Relaxed structures from a DFT study of these cases:
- Si on Al's site with added H near the interface of amorphous Al2O3 on amorphous InGaZnO4
- Si on Al's site near the interface of amorphous Al2O3 on amorphous InGaZnO4

They can include metastable forms and reference structures, such as a clean host or a free molecule. Learned potentials proposed many of the starting structures, and made any amorphous part.

A periodic cell (Al51Ga20HIn20O158SiZn20), relaxed in r2SCAN:
271
Lattice="11 0 0 0 11 0 0 0 25.6374" pbc="T T T"
O 7.585 9.484 0.217
O 0.287 9.914 0.239
Ga 8.304 3.755 0.321
In 2.579 3.944 0.497
Zn 6.942 0.25 0.677
Zn 3.551 0.536 0.669
O 5.715 7.19 0.661
Ga 5.697 5.301 1.082
O 8.971 5.331 1.106
In 3.582 7.513 1.075
O 1.395 7.717 1.128
In 9.419 9.087 1.059
O 5.85 3.222 1.174
In 10.954 6.142 1.178
O 3.842 5.387 1.307
O 3.08 2.195 1.64
O 9.084 2.663 1.614
Zn 10.99 2.884 1.644
O 3.347 9.807 1.584
O 0.405 0.96 1.743
Zn 1.469 9.636 1.848
O 0.931 4.463 2.187
O 5.822 0.279 2.341
O 9.645 7.54 2.542
O 8.804 10.589 2.477
Ga 5.805 2.11 2.576
O 6.389 5.546 2.872
Zn 8.445 5.808 2.97
Ga 10.377 0.295 3.103
O 4.29 7.691 3.09
Ga 2.84 2.014 3.439
Zn 8.856 2.867 3.52
O 0.407 9.718 3.507
In 4.274 9.871 3.483
O 1.046 6.708 3.707
O 7.166 2.071 3.825
O 4.594 2.667 3.891
Zn 4.987 4.68 3.988
Ga 1.331 4.862 3.98
Ga 10.732 7.975 3.985
O 2.896 0.341 4.143
In 7.383 10.909 4.14
O 9.345 4.543 4.27
Zn 2.868 7.109 4.275
In 6.022 7.31 4.303
O 1.63 2.993 4.374
O 6.029 9.376 4.449
O 10.104 1.456 4.504
O 3.2 5.178 4.567
O 7.918 6.879 5.013
O 2.952 8.82 5.139
Zn 1.603 10.182 5.057
Ga 5.701 2.405 5.515
O 6.167 4.21 5.54
O 8.757 10.056 5.507
Zn 0.113 2.943 5.678
O 10.638 8.11 5.786
O 6.573 0.873 5.945
O 0.839 4.901 5.902
In 8.269 4.969 5.982
O 5.046 6.815 6.135
In 2.78 4.035 6.388
In 9.754 0.542 6.519
O 4.123 2.313 6.59
In 8.648 8.221 6.606
O 0.809 10.732 6.745
Zn 0.271 6.522 6.754
O 9.698 2.632 7.04
In 3.856 8.278 6.952
Zn 2.716 0.924 7.122
O 1.473 2.521 7.195
O 4.125 10.386 7.316
Zn 5.638 5.387 7.388
O 9.388 6.289 7.403
O 1.714 7.668 7.635
In 6.343 10.81 7.68
O 7.412 4.429 7.815
O 7.019 8.795 7.809
Ga 0.783 9.282 7.925
O 3.985 4.5 8.028
O 8.42 0.405 8.177
In 8.068 2.55 8.541
Ga 4.398 2.708 8.557
O 6.059 1.867 8.651
O 10.103 9.043 8.691
In 0.223 3.051 8.824
O 3.31 1.166 9.125
Zn 8.518 5.523 9.051
O 4.172 8.309 9.058
Ga 3.854 10.208 9.221
O 5.924 6.104 9.283
O 1.939 9.76 9.353
O 10.921 1.11 9.541
Zn 2.232 7.586 9.602
O 9.414 3.81 9.675
In 6.286 8.14 9.674
O 5.676 10.376 9.812
O 1.661 3.906 10.032
In 9.34 10.924 10.045
Zn 1.622 0.509 10.113
Ga 9.981 7.915 10.225
O 8.312 7.069 10.264
O 4.53 3.412 10.379
Ga 4.695 5.275 10.357
O 0.486 6.936 10.453
Zn 6.089 1.247 10.563
O 8.038 1.512 10.606
O 3.194 6.385 10.768
Ga 2.869 2.998 11.179
O 9.763 9.387 11.39
O 2.144 1.403 11.69
In 1.208 5.326 11.661
In 9.158 2.852 11.761
O 3.332 9.329 11.814
O 5.429 5.921 12.034
Zn 7.534 6.279 12.003
Ga 4.196 7.492 11.975
O 5.848 8.485 11.959
O 5.152 1.197 12.219
O 10.912 3.719 12.303
O 8.083 4.529 12.446
Zn 4.939 10.309 12.386
O 2.841 4.206 12.536
O 10.088 1.042 12.772
Ga 0.911 1.262 13.028
O 8.257 7.806 13.206
Ga 9.762 8.987 13.221
Ga 2.243 9.07 13.316
Zn 4.346 4.876 13.433
O 3.227 7.343 13.509
O 0.485 8.249 13.518
Ga 5.878 1.99 13.673
O 7.729 2.128 13.733
O 0.711 5.585 13.751
Ga 6.638 8.438 13.763
O 1.52 10.735 13.861
O 5.832 3.791 14.026
Al 0.053 3.986 14.093
Al 7.698 4.002 14.085
O 6.235 10.197 14.057
O 0.967 2.482 14.354
H 9.436 6.034 14.444
In 9.299 1.079 14.805
O 9.413 3.632 14.835
Al 0.631 6.976 14.768
O 9.492 9.905 14.786
O 7.397 5.512 15.133
O 3.149 9.258 15.079
O 5.699 7.579 15.209
O 4.095 5.684 15.327
Al 3.652 7.522 15.32
O 5.276 1.419 15.374
Al 1.978 10.476 15.579
Al 6.187 10.926 15.667
O 3.051 3.402 15.836
Si 8.863 6.407 15.75
O 2.01 6.81 15.807
Al 5.762 5.669 15.869
O 10.392 7.276 16.011
Al 1.407 2.513 16.095
O 0.637 4.261 16.088
Al 2.446 5.057 16.073
O 7.807 0.362 16.233
O 8.196 7.947 16.205
O 2.277 1 16.315
Al 9.905 8.983 16.328
Al 4.578 2.747 16.403
O 0.579 9.708 16.372
O 10.557 1.864 16.539
Al 9.822 3.576 16.659
O 5.717 4.069 16.782
O 5.602 9.7 16.773
Al 6.541 8.119 16.891
O 8.955 5.251 17.013
O 8.086 2.884 17.231
O 3.965 7.68 17.291
O 6.513 6.334 17.444
Al 7.278 4.426 17.553
Al 7.884 1.222 17.773
Al 4.261 9.31 17.841
O 2.825 10.206 17.768
O 4.301 1.948 17.939
O 2.522 5.217 17.852
O 1.547 2.591 18.07
Al 1.106 9.626 18.052
Al 2.667 1.074 18.155
Al 2.725 6.892 18.311
O 10.102 9.12 18.362
O 10.301 3.553 18.486
O 6.485 0.553 18.634
Al 10.879 1.806 18.599
Al 1.165 4.314 18.64
O 1.364 7.984 18.569
O 6.827 8.508 18.659
O 0.862 0.206 18.82
O 9.306 0.852 18.751
O 0.134 5.754 18.906
Al 7.223 6.785 19.135
Al 10.699 7.446 19.228
O 7.536 4.763 19.29
Al 9.475 5.056 19.262
O 8.964 6.845 19.333
Al 5.131 1.532 19.476
O 4.608 9.342 19.628
Al 9.488 10.316 19.594
Al 6.416 9.971 19.761
O 3.344 0.917 19.913
O 3.465 6.753 19.929
O 1.886 4.247 20.344
O 5.973 6.389 20.348
O 0.442 1.926 20.43
O 6.021 2.818 20.449
O 8.019 10.185 20.491
Al 0.989 0.21 20.691
Al 4.864 7.764 20.737
Al 6.174 4.632 20.785
O 2.096 9.769 20.832
O 5.589 0.362 20.873
Al 3.785 10.484 20.938
O 9.792 4.707 20.967
Al 2.96 5.483 21.043
O 0.116 7.501 20.969
O 10.474 10.331 21.022
O 6.234 8.771 21.444
Al 1.298 3.002 21.471
O 4.388 4.579 21.628
Al 1.677 8.185 21.749
Al 6.614 1.666 21.819
Al 0.069 5.806 21.808
O 3.635 8.246 22.001
O 1.834 6.298 22.139
Al 7.609 9.624 22.119
O 8.279 2.346 22.257
O 7.205 4.862 22.301
Al 8.888 4.198 22.41
O 1 0.469 22.507
O 2.696 2.456 22.494
O 0.457 3.982 22.647
Al 10.619 10.236 22.836
O 3.879 10.934 22.753
Al 4.146 3.373 22.911
O 6.998 0.103 23.002
O 9.076 9.085 22.975
O 5.619 2.406 23.122
O 9.803 5.958 23.09
Al 2.471 0.85 23.291
O 0.778 8.861 23.262
O 5.035 6.438 23.608
Al 4.154 7.908 23.632
Al 6.59 5.761 23.712
Al 5.359 10.829 23.738
Al 9.287 7.475 23.764
Al 8.717 1.723 23.876
O 10.013 0.531 24.173
O 9.324 3.55 24.212
O 7.59 7.17 24.194
O 5.369 9.123 24.248
Al 0.114 3.938 24.338
O 4.064 3.478 24.681
O 2.835 8.048 24.761
O 2.15 0.533 24.953
Al 5.719 2.648 25.019
Al 1.051 8.399 25.007
O 6.703 4.608 25.099
O 5.202 0.813 25.224
O 7.511 1.954 25.18
O 1.002 5.153 25.225
O 10.273 7.671 25.23
Al 6.567 8.224 25.203
O 0.589 2.575 25.35
Al 0.447 0.741 25.501

A periodic cell (Al51Ga20HIn20O158SiZn20), relaxed in r2SCAN:
271
Lattice="11 0 0 0 11 0 0 0 25.6374" pbc="T T T"
O 7.587 9.495 0.197
O 0.285 9.924 0.22
Ga 8.286 3.774 0.32
In 2.565 3.953 0.509
O 5.673 7.181 0.591
Zn 3.559 0.548 0.695
Zn 7.015 0.271 0.754
Ga 5.683 5.304 1.07
O 8.953 5.362 1.062
In 3.563 7.528 1.094
O 1.388 7.733 1.122
In 9.419 9.104 1.052
O 5.854 3.241 1.159
In 10.946 6.155 1.182
O 3.831 5.396 1.301
O 9.084 2.687 1.596
O 3.328 9.826 1.601
O 0.392 0.973 1.732
O 3.087 2.209 1.652
Zn 10.989 2.901 1.662
Zn 1.45 9.656 1.855
O 0.94 4.489 2.166
O 5.804 0.317 2.352
O 8.749 10.659 2.397
O 9.64 7.564 2.521
Ga 5.761 2.149 2.575
O 6.38 5.575 2.836
Zn 8.425 5.853 2.936
Ga 10.329 0.323 3.078
O 4.268 7.716 3.095
Ga 2.819 2.048 3.455
Zn 8.843 2.912 3.507
O 0.367 9.754 3.49
In 4.228 9.903 3.518
O 1.033 6.742 3.698
O 7.135 2.147 3.811
O 4.568 2.725 3.895
Zn 4.966 4.741 3.962
Ga 1.314 4.9 3.978
Ga 10.71 8.002 3.981
In 7.334 10.962 4.119
O 2.872 0.392 4.2
O 9.378 4.596 4.213
O 1.585 3.035 4.337
Zn 2.849 7.151 4.308
In 6.008 7.355 4.299
O 10.075 1.505 4.461
O 5.993 9.421 4.468
O 3.187 5.22 4.577
O 7.923 6.929 4.951
Zn 1.548 10.202 5.068
O 2.933 8.868 5.156
O 8.748 10.088 5.415
Ga 5.718 2.489 5.492
O 6.161 4.3 5.521
Zn 0.131 2.985 5.663
O 10.655 8.189 5.783
O 6.567 0.946 5.932
O 0.847 4.956 5.916
In 8.3 5.028 5.926
O 5.031 6.867 6.137
In 9.741 0.569 6.444
In 2.797 4.154 6.435
In 8.622 8.279 6.544
O 4.146 2.435 6.607
Zn 0.278 6.59 6.751
O 0.796 10.795 6.774
O 9.751 2.66 7.037
In 3.862 8.34 6.974
Zn 2.739 0.972 7.062
O 1.523 2.58 7.177
Zn 5.692 5.438 7.329
O 9.382 6.366 7.34
O 4.142 10.454 7.352
O 1.718 7.726 7.654
In 6.327 10.9 7.676
O 7.447 4.474 7.774
O 7.009 8.902 7.78
Ga 0.761 9.33 7.938
O 8.429 0.468 8.134
O 4.025 4.585 8.146
In 8.087 2.602 8.473
O 6.067 1.913 8.645
Ga 4.39 2.718 8.552
In 0.25 3.074 8.767
O 10.112 9.088 8.778
Zn 8.555 5.623 8.969
O 3.261 1.238 9.118
O 4.192 8.375 9.101
O 5.976 6.164 9.239
Ga 3.835 10.277 9.254
O 1.927 9.821 9.382
O 9.463 3.921 9.616
Zn 2.198 7.662 9.608
In 6.342 8.21 9.632
O 10.845 1.296 9.839
O 5.581 10.51 9.994
In 9.318 10.898 9.98
Zn 1.581 0.583 10.1
O 1.68 3.865 10.082
Ga 4.61 5.284 10.095
O 8.337 7.116 10.253
O 4.56 3.41 10.401
Ga 10.004 7.972 10.359
O 0.491 6.935 10.48
Zn 6.086 1.439 10.594
O 8.049 1.564 10.598
O 3.165 6.381 10.712
Ga 2.932 2.969 11.214
In 9.239 2.943 11.529
O 9.907 9.477 11.475
In 1.252 5.308 11.584
O 2.251 1.349 11.739
Zn 7.374 6.133 11.745
Ga 4.242 7.499 11.844
O 3.402 9.333 11.801
O 5.399 5.869 11.887
O 5.882 8.479 11.924
Zn 5.072 10.397 12.159
O 5.215 1.348 12.318
O 0.032 3.304 12.385
O 8.25 4.563 12.418
O 2.801 4.175 12.607
Ga 0.9 1.448 12.949
O 10.152 0.746 12.976
O 8.07 7.568 13.091
Ga 10.526 9.835 13.223
Zn 4.323 5.008 13.328
Ga 2.401 9.03 13.298
O 3.399 7.273 13.47
O 0.656 8.273 13.462
O 0.423 5.546 13.559
H 8.662 7.162 13.727
Ga 6.557 8.411 13.707
Ga 5.925 2.151 13.763
O 7.768 2.207 13.839
O 1.375 10.664 13.814
Al 7.9 4.043 14.048
O 6.253 10.166 14.047
Al 0.116 3.908 14.129
O 5.987 4.064 14.151
O 1.037 2.427 14.441
Al 0.622 6.916 14.577
O 9.512 9.848 14.795
In 9.249 1.045 14.906
O 9.49 3.719 14.899
O 7.701 5.637 15.077
O 3.151 9.207 15.067
O 5.758 7.477 15.2
Al 3.669 7.44 15.307
O 5.31 1.442 15.394
O 4.114 5.625 15.364
Al 1.93 10.395 15.547
Al 5.854 5.44 15.636
O 10.156 7.071 15.618
Al 6.161 10.884 15.645
O 1.965 6.707 15.653
O 3.08 3.34 15.906
O 0.687 4.23 16.091
Al 2.477 5.005 16.097
Si 8.704 6.421 16.134
Al 1.446 2.455 16.155
O 7.77 0.31 16.265
O 2.246 0.896 16.333
Al 9.892 8.911 16.257
O 8.217 7.993 16.449
O 0.592 9.515 16.358
Al 4.576 2.674 16.487
O 10.55 1.828 16.56
Al 9.856 3.531 16.708
O 5.755 3.985 16.782
O 5.562 9.651 16.75
Al 6.439 8.038 16.904
O 8.985 5.184 17.179
O 8.101 2.828 17.276
O 3.969 7.622 17.288
O 6.656 6.218 17.361
Al 7.237 4.319 17.667
Al 7.858 1.155 17.815
O 2.802 10.12 17.791
O 2.52 5.196 17.867
Al 4.255 9.261 17.869
O 4.277 1.855 17.989
O 1.555 2.537 18.084
Al 1.091 9.541 18.071
Al 2.638 0.971 18.195
Al 2.767 6.844 18.375
O 10.144 9.047 18.384
O 10.322 3.498 18.519
Al 10.876 1.752 18.633
O 1.376 7.898 18.576
O 6.459 0.479 18.656
Al 1.173 4.274 18.668
O 6.712 8.401 18.67
O 0.854 0.154 18.806
O 9.303 0.786 18.757
O 0.117 5.708 18.897
Al 7.212 6.727 19.168
Al 9.476 5.006 19.298
O 8.953 6.805 19.346
Al 10.709 7.391 19.277
O 7.53 4.698 19.361
Al 5.098 1.439 19.533
Al 9.491 10.252 19.606
O 4.581 9.282 19.65
Al 6.386 9.895 19.797
O 3.311 0.817 19.957
O 3.475 6.704 19.983
O 5.949 6.315 20.34
O 0.45 1.887 20.433
O 1.881 4.217 20.361
O 6 2.752 20.454
O 8.014 10.088 20.47
Al 0.995 0.169 20.703
Al 6.145 4.567 20.827
Al 4.874 7.704 20.786
O 2.041 9.697 20.812
O 5.584 0.287 20.898
O 9.798 4.667 20.994
O 0.108 7.442 21
O 10.462 10.317 21.034
Al 3.746 10.359 21.001
Al 2.958 5.436 21.092
O 6.251 8.705 21.44
Al 1.292 2.964 21.491
O 4.38 4.512 21.635
Al 6.613 1.612 21.839
Al 1.655 8.157 21.78
Al 0.077 5.759 21.864
O 3.638 8.314 21.995
Al 7.608 9.584 22.131
O 1.851 6.287 22.17
O 8.266 2.323 22.256
O 7.188 4.838 22.308
Al 8.861 4.179 22.429
O 1.014 0.438 22.505
O 2.691 2.425 22.497
O 0.489 3.984 22.659
O 3.871 10.912 22.78
Al 4.139 3.324 22.932
Al 10.612 10.227 22.856
O 6.999 0.071 22.994
O 9.081 9.065 22.976
O 5.608 2.355 23.126
O 9.786 5.935 23.104
Al 2.47 0.831 23.312
O 0.773 8.848 23.264
O 5.023 6.457 23.461
Al 4.153 7.928 23.634
Al 6.565 5.772 23.701
Al 9.279 7.458 23.779
Al 5.362 10.838 23.767
Al 8.723 1.725 23.886
O 10.016 0.531 24.159
O 9.324 3.54 24.192
O 7.57 7.176 24.174
O 5.375 9.125 24.234
Al 0.108 3.943 24.35
O 4.06 3.469 24.685
O 2.833 8.049 24.754
O 2.151 0.542 24.971
Al 5.717 2.634 25.032
Al 1.049 8.4 25.017
O 6.682 4.615 25.07
O 5.207 0.813 25.245
O 7.511 1.955 25.176
O 0.994 5.171 25.212
O 10.273 7.674 25.224
Al 6.57 8.241 25.203
O 0.586 2.582 25.347
Al 0.449 0.752 25.514

A periodic cell (Al51Ga20HIn20O158SiZn20, charge +2), relaxed in r2SCAN:
271
Lattice="11 0 0 0 11 0 0 0 25.6374" pbc="T T T"
O 7.569 9.485 0.226
O 0.269 9.916 0.247
Ga 8.291 3.753 0.317
In 2.573 3.947 0.512
O 5.681 7.186 0.638
Zn 6.948 0.255 0.705
Zn 3.537 0.541 0.676
Ga 5.687 5.303 1.073
O 8.961 5.335 1.086
In 3.564 7.515 1.092
O 1.384 7.722 1.145
In 9.404 9.093 1.056
O 5.85 3.233 1.174
In 10.943 6.143 1.168
O 3.835 5.383 1.339
O 9.082 2.667 1.611
Zn 10.988 2.898 1.649
O 3.323 9.835 1.625
O 0.403 0.971 1.747
O 3.089 2.196 1.663
Zn 1.447 9.648 1.853
O 0.925 4.483 2.195
O 5.817 0.301 2.374
O 9.636 7.552 2.539
O 8.77 10.62 2.455
Ga 5.767 2.134 2.577
O 6.383 5.576 2.86
Zn 8.433 5.832 2.935
Ga 10.345 0.317 3.083
O 4.27 7.716 3.103
Ga 2.83 2.031 3.46
Zn 8.839 2.9 3.504
O 0.382 9.747 3.51
In 4.235 9.901 3.521
O 1.03 6.728 3.749
O 7.133 2.133 3.834
O 4.58 2.711 3.907
Zn 4.961 4.723 3.948
Ga 1.323 4.886 3.991
Ga 10.714 8.001 3.981
In 7.34 10.942 4.116
O 9.357 4.576 4.245
O 2.898 0.395 4.252
Zn 2.85 7.142 4.293
In 6.009 7.348 4.285
O 1.622 3.027 4.374
O 10.089 1.489 4.485
O 5.988 9.416 4.498
O 3.195 5.212 4.596
O 7.909 6.927 4.978
Zn 1.557 10.198 5.068
O 2.926 8.853 5.159
O 8.732 10.072 5.448
Ga 5.749 2.472 5.485
O 6.16 4.293 5.529
Zn 0.145 2.952 5.67
O 10.638 8.172 5.789
O 0.853 4.92 5.944
In 8.274 5.027 5.932
O 6.625 0.952 5.965
O 5.047 6.861 6.135
In 9.734 0.551 6.446
In 2.809 4.1 6.417
O 4.186 2.408 6.619
In 8.625 8.258 6.554
Zn 0.274 6.567 6.724
O 0.771 10.767 6.764
In 3.865 8.321 6.952
Zn 2.791 0.954 7.053
O 9.78 2.619 7.063
O 1.548 2.534 7.189
Zn 5.682 5.413 7.322
O 9.38 6.345 7.347
O 4.155 10.428 7.322
O 1.709 7.711 7.635
In 6.351 10.87 7.676
O 7.459 4.442 7.778
O 7.035 8.871 7.789
Ga 0.764 9.314 7.926
O 8.454 0.437 8.149
O 4.022 4.566 8.122
In 8.105 2.575 8.488
Ga 4.422 2.708 8.564
O 6.097 1.903 8.672
In 0.263 3.038 8.774
O 10.119 9.078 8.771
Zn 8.564 5.588 8.98
O 3.322 1.189 9.121
O 4.192 8.347 9.069
O 5.968 6.146 9.223
Ga 3.866 10.243 9.228
O 1.944 9.792 9.356
O 9.465 3.871 9.632
Zn 2.182 7.636 9.583
In 6.323 8.185 9.624
O 10.921 1.235 9.783
O 5.672 10.438 9.865
In 9.382 10.894 9.974
Zn 1.653 0.548 10.113
O 1.675 3.873 10.056
Ga 4.595 5.289 10.098
O 8.321 7.112 10.228
O 4.544 3.423 10.387
O 0.463 6.91 10.442
Ga 9.99 7.958 10.351
Zn 6.131 1.327 10.58
O 8.091 1.51 10.593
O 3.152 6.392 10.696
Ga 2.924 2.992 11.208
O 9.874 9.471 11.453
In 9.21 2.904 11.591
In 1.211 5.294 11.579
O 2.265 1.368 11.733
Zn 7.355 6.139 11.747
Ga 4.232 7.505 11.833
O 3.409 9.367 11.783
O 5.383 5.879 11.871
O 5.879 8.485 11.89
O 5.244 1.322 12.275
Zn 5.033 10.392 12.287
O 0.027 3.327 12.36
O 8.241 4.574 12.39
O 2.793 4.204 12.584
O 10.152 0.758 12.926
Ga 0.908 1.448 12.943
O 8.069 7.581 13.061
Ga 10.518 9.849 13.212
Zn 4.316 5.012 13.341
Ga 2.388 9.042 13.282
O 3.386 7.3 13.447
O 0.641 8.284 13.414
O 0.394 5.565 13.532
Ga 5.936 2.159 13.725
H 8.655 7.172 13.702
Ga 6.555 8.403 13.696
O 7.788 2.217 13.751
O 1.364 10.673 13.794
Al 7.882 4.066 14.029
O 6.218 10.16 14.027
Al 0.105 3.927 14.129
O 5.982 4.054 14.107
O 1.022 2.439 14.418
Al 0.603 6.935 14.553
O 9.502 9.871 14.774
In 9.25 1.069 14.891
O 9.467 3.723 14.876
O 7.683 5.66 15.046
O 3.15 9.228 15.035
O 5.749 7.497 15.18
O 5.301 1.455 15.344
O 4.111 5.645 15.337
Al 3.656 7.46 15.297
Al 1.933 10.408 15.546
O 1.954 6.723 15.617
O 10.138 7.091 15.586
Al 6.142 10.898 15.632
Al 5.848 5.482 15.655
O 3.07 3.361 15.874
O 0.671 4.249 16.043
Al 1.435 2.474 16.136
Al 2.46 5.023 16.076
Si 8.691 6.438 16.111
O 7.754 0.335 16.231
O 2.243 0.92 16.305
Al 9.879 8.931 16.25
O 0.584 9.526 16.33
O 8.203 8.01 16.426
O 10.538 1.843 16.529
Al 4.567 2.69 16.452
Al 9.837 3.543 16.696
O 5.753 3.998 16.747
O 5.55 9.664 16.736
Al 6.434 8.06 16.9
O 8.968 5.197 17.151
O 8.091 2.837 17.259
O 6.634 6.235 17.336
O 3.95 7.636 17.266
Al 7.227 4.325 17.655
O 2.789 10.134 17.749
Al 7.852 1.163 17.797
O 2.499 5.211 17.843
Al 4.241 9.274 17.859
O 4.279 1.868 17.954
Al 1.076 9.554 18.049
O 1.543 2.552 18.06
Al 2.634 0.991 18.171
Al 2.752 6.855 18.364
O 10.13 9.061 18.353
O 10.312 3.51 18.502
O 6.454 0.489 18.641
Al 10.869 1.762 18.63
O 1.365 7.915 18.565
O 9.298 0.792 18.736
Al 1.168 4.284 18.669
O 6.698 8.41 18.663
O 0.852 0.163 18.793
O 0.111 5.717 18.895
Al 7.203 6.735 19.166
O 7.518 4.719 19.345
Al 9.467 5.018 19.294
O 8.946 6.818 19.331
Al 10.702 7.402 19.27
Al 5.097 1.462 19.509
O 4.565 9.298 19.64
Al 9.479 10.259 19.591
Al 6.376 9.909 19.789
O 3.312 0.844 19.925
O 3.463 6.708 19.967
O 5.941 6.33 20.345
O 0.445 1.891 20.422
O 5.992 2.77 20.45
O 1.88 4.218 20.355
O 8.004 10.097 20.462
Al 0.982 0.171 20.693
Al 6.133 4.582 20.832
Al 4.855 7.719 20.77
O 2.053 9.715 20.822
O 5.572 0.306 20.886
O 9.785 4.679 20.989
O 0.104 7.454 20.995
O 10.455 10.309 21.019
Al 3.748 10.405 20.976
Al 2.949 5.446 21.087
O 6.228 8.725 21.437
Al 1.286 2.965 21.486
O 4.372 4.532 21.649
Al 6.601 1.626 21.833
Al 1.657 8.16 21.778
Al 0.066 5.768 21.857
O 3.623 8.269 22.005
Al 7.599 9.589 22.122
O 1.833 6.281 22.169
O 8.26 2.327 22.26
O 7.183 4.841 22.316
Al 8.86 4.178 22.428
O 0.991 0.446 22.499
O 2.682 2.426 22.502
O 0.467 3.973 22.655
Al 10.602 10.222 22.844
O 3.861 10.911 22.77
Al 4.129 3.333 22.935
O 6.989 0.075 22.993
O 9.069 9.065 22.975
O 5.6 2.364 23.131
O 9.786 5.933 23.113
Al 2.453 0.825 23.302
O 0.766 8.85 23.271
O 5.018 6.442 23.551
Al 4.141 7.915 23.642
Al 6.569 5.764 23.715
Al 9.275 7.459 23.777
Al 5.35 10.83 23.753
Al 8.711 1.712 23.883
O 10.007 0.522 24.172
O 9.319 3.533 24.209
O 7.572 7.17 24.194
O 5.362 9.121 24.246
Al 0.107 3.932 24.347
O 4.056 3.464 24.697
O 2.826 8.052 24.775
O 2.134 0.522 24.964
Al 5.713 2.636 25.03
Al 1.04 8.4 25.02
O 6.688 4.61 25.095
O 5.198 0.803 25.246
O 7.503 1.949 25.184
O 0.999 5.15 25.226
O 10.265 7.668 25.236
Al 6.556 8.229 25.207
O 0.585 2.574 25.357
Al 0.434 0.742 25.51
